First-principles data

Mg₄Ag₃Sn(11-20) (R-3m, no. 166), 11.8-Å-thick slab; HSE06; vacuum work function 4.0 eV
LaPd₅Ag₂(100) (I4/mmm, no. 139), 10.4-Å-thick slab; GAM; vacuum work function 4.0 eV
La₂Au(001) (Pnma, no. 62), 9.4-Å-thick slab; HSE06; vacuum work function 2.4 eV
BaLaTe₂(10-10) (R-3m, no. 166), 5.4-Å-thick slab; HSE06; vacuum work function 3.0 eV
YSc₅P₆(010) (C2/m, no. 12), 11.3-Å-thick slab; HSE06; vacuum work function 4.4 eV
ordered Sn₀.₅Ge₀.₅(001) (Pmma, no. 51), 18.5 Å thick hydrogen-passivated film; optPBE-vdW; vacuum work function 4.7 eV
Ta₃Mo(100) (Pmma, no. 51), 9.2-Å-thick slab; r²SCAN; vacuum work function 4.8 eV
HfMoSb₄(010) (Cm, no. 8), 7.2-Å-thick slab; PBEsol; vacuum work function 4.4 eV
Ag3Te (I4/mmm), (100) surface, 10.7 Å film; r2SCAN+D4+SOC; vacuum work function 4.3 eV
Sr₂MgAu(110) (P4/mmm, no. 123), 13.4-Å-thick slab; TASK; vacuum work function 1.9 eV
Ti₅Fe₄Ga(101) (P4/mmm, no. 123), 8.6-Å-thick slab; HSE06; vacuum work function 3.7 eV
IrRhCoCu (P3m1), (11-20) surface, 5.3 Å film; PBEsol; vacuum work function 4.8 eV
Pt₅Pd₄(010) (Immm, no. 71), 16.5-Å-thick slab; rMS-RPBEl; vacuum work function 5.0 eV
Co₂AgAl(11-20) (P3m1, no. 156), 4.0-Å-thick slab; PBEsol; vacuum work function 4.4 eV
Ba₃LaO₄(010) (C2/m, no. 12), 5.7-Å-thick slab; r2SCAN+D3(BJ)-ATM; vacuum work function 2.3 eV
Fe₃PtNi₂(100) (Cmmm, no. 65), 3.6-Å-thick slab; PBEsol; vacuum work function 4.8 eV
SrAg₂Zn₂(100) (P4/nmm, no. 129), 4.5-Å-thick slab; r²SCAN (remark: doubtful); vacuum work function 3.4 eV
YHg₃(0001) (P6₃/mmc, no. 194), 9.7-Å-thick slab; HSE06; vacuum work function 4.0 eV
LaRu₂GeP(100) (I4mm, no. 107), 8.3-Å-thick slab; r²SCAN; vacuum work function 4.0 eV
lanthanum diantimonide(100) (P4/nmm, no. 129), 13.6-Å-thick slab; r²SCAN; vacuum work function 3.1 eV
Ta₆W₅Al(001) (Immm, no. 71), 13.6-Å-thick slab; PBEsol; vacuum work function 5.0 eV
W4Mo4Cr (Fmmm), (110) surface, 8.0 Å film; r²SCAN; vacuum work function 4.1 eV
BaGaAl(100) (P4/nmm, no. 129), 6.7-Å-thick slab; PBEsol+D3(BJ); vacuum work function 3.0 eV
MgNi₂H₃(110) (Cmce, no. 64), 8.0-Å-thick slab; r²SCAN; vacuum work function 4.0 eV